{"compound": "Al(CH3CH(CH2)CH3)2(iPr-amd) adsorbed on Al/Ni-terminated NiAl(110)", "system": "iPr-amd: N,N'-diisopropylacetamidinate", "method": "detailed balance with unit sticking on rev-vdW-DF2", "remark": "this method missed its lab check on binding energies", "log10 of the rate constant for desorption in s⁻¹ at 200 °C": 7.7, "log10 of the rate constant for desorption in s⁻¹ at 300 °C": 9.6, "log10 of the rate constant for desorption in s⁻¹ at 400 °C": 11.0}
{"compound": "cyclo[CH(SiH3)CHCHCHCH] adsorbed on Co/Si-terminated CoSi(100)", "method": "detailed balance with unit sticking on rev-vdW-DF2", "remark": "this method missed its lab check on binding energies; some starts fell apart, so it may be short-lived", "log10 of the rate constant for desorption in s⁻¹ at 200 °C": -3.7, "log10 of the rate constant for desorption in s⁻¹ at 300 °C": 0.2, "log10 of the rate constant for desorption in s⁻¹ at 400 °C": 2.8}
{"compound": "CH3CH2NHCH3 adsorbed on the Ru (0001) facet", "method": "detailed balance with unit sticking on rev-vdW-DF2", "remark": "this method missed its lab check on binding energies", "log10 of the rate constant for desorption in s⁻¹ at 200 °C": 3.0, "log10 of the rate constant for desorption in s⁻¹ at 300 °C": 5.4, "log10 of the rate constant for desorption in s⁻¹ at 400 °C": 7.2}
{"compound": "cyclopentadiene/Mo(111) adsorption system", "method": "detailed balance with unit sticking on RPBE//rev-vdW-DF2", "remark": "the same calculation in rev-vdW-DF2 missed its lab check on binding energies", "log10 of the rate constant for desorption in s⁻¹ at 200 °C": 7.3, "log10 of the rate constant for desorption in s⁻¹ at 300 °C": 9.1, "log10 of the rate constant for desorption in s⁻¹ at 400 °C": 10.4}
{"compound": "AlH2(CH2CHCH2) adsorbate on the Al/Rh-terminated RhAl(110) facet", "method": "detailed balance with unit sticking on optB88-vdW//rev-vdW-DF2", "remark": "the same calculation in rev-vdW-DF2 missed its lab check on binding energies", "log10 of the rate constant for desorption in s⁻¹ at 200 °C": -15.6, "log10 of the rate constant for desorption in s⁻¹ at 300 °C": -10.0, "log10 of the rate constant for desorption in s⁻¹ at 400 °C": -6.2}
{"compound": "CH2NH adsorbed on C54-TiSi2(111) with Si termination", "method": "detailed balance with unit sticking on RPBE//rev-vdW-DF2", "remark": "the same calculation in rev-vdW-DF2 missed its lab check on binding energies", "log10 of the rate constant for desorption in s⁻¹ at 200 °C": 8.2, "log10 of the rate constant for desorption in s⁻¹ at 300 °C": 9.8, "log10 of the rate constant for desorption in s⁻¹ at 400 °C": 11.0}
{"compound": "SiH3Cl adsorbed on the Si-terminated (112) surface of tetragonal MoSi2", "method": "detailed balance with unit sticking on rev-vdW-DF2", "remark": "this method missed its lab check on binding energies", "log10 of the rate constant for desorption in s⁻¹ at 200 °C": 11.9, "log10 of the rate constant for desorption in s⁻¹ at 300 °C": 12.3, "log10 of the rate constant for desorption in s⁻¹ at 400 °C": 12.6}
{"compound": "CH3CN adsorbed on the Ni (111) facet", "method": "detailed balance with unit sticking on optB88-vdW//rev-vdW-DF2", "remark": "the same calculation in rev-vdW-DF2 missed its lab check on binding energies", "log10 of the rate constant for desorption in s⁻¹ at 200 °C": 1.7, "log10 of the rate constant for desorption in s⁻¹ at 300 °C": 4.3, "log10 of the rate constant for desorption in s⁻¹ at 400 °C": 6.1}
{"compound": "SiH4 on Si-terminated TaSi2(10-12)", "method": "detailed balance with unit sticking on optB88-vdW//rev-vdW-DF2", "remark": "the same calculation in rev-vdW-DF2 missed its lab check on binding energies; some starts fell apart, so it may be short-lived", "log10 of the rate constant for desorption in s⁻¹ at 200 °C": 9.6, "log10 of the rate constant for desorption in s⁻¹ at 300 °C": 10.8, "log10 of the rate constant for desorption in s⁻¹ at 400 °C": 11.5}
{"compound": "Ir(CH2CHCH2)3 adsorbed on the Ir (111) facet", "method": "detailed balance with unit sticking on r2SCAN+rVV10//rev-vdW-DF2", "remark": "the same calculation in rev-vdW-DF2 missed its lab check on binding energies", "log10 of the rate constant for desorption in s⁻¹ at 200 °C": -0.3, "log10 of the rate constant for desorption in s⁻¹ at 300 °C": 2.8, "log10 of the rate constant for desorption in s⁻¹ at 400 °C": 5.0}
{"compound": "CH4 adsorbed on the Rh (111) facet", "method": "detailed balance with unit sticking on r2SCAN+rVV10//rev-vdW-DF2", "remark": "the same calculation in rev-vdW-DF2 missed its lab check on binding energies; the slab's lower magnetic state isn't used", "log10 of the rate constant for desorption in s⁻¹ at 200 °C": 10.6, "log10 of the rate constant for desorption in s⁻¹ at 300 °C": 10.8, "log10 of the rate constant for desorption in s⁻¹ at 400 °C": 10.9}
{"compound": "SiBr2(CH3)2 adsorbed on the W (110) facet", "method": "detailed balance with unit sticking on rev-vdW-DF2", "remark": "this method missed its lab check on binding energies", "log10 of the rate constant for desorption in s⁻¹ at 200 °C": 7.6, "log10 of the rate constant for desorption in s⁻¹ at 300 °C": 9.1, "log10 of the rate constant for desorption in s⁻¹ at 400 °C": 10.2}